DFT results

| compound | system | method | remark | log10 of the rate constant of molecular desorption in s⁻¹ (250 °C) |
|---|---|---|---|---|
| methylated amorphous SiO2 (a model of SiOCH), with 2.8 Si-CH3 and 1.4 OH per nm² | MoCl5 adsorbed on a full inhibitor layer of (dimethylamino)trimethylsilane (bound by SiMe3(NMe2) + H* → SiC3H9* + C2H7N; 0.7 per nm²), 1.45 nm² cell | transition-state theory on r2SCAN+rVV10 | not checked against measurements; one patch of a glass that a learned potential made; the slab may have a lower form; with estimated vibrations | 12.6 |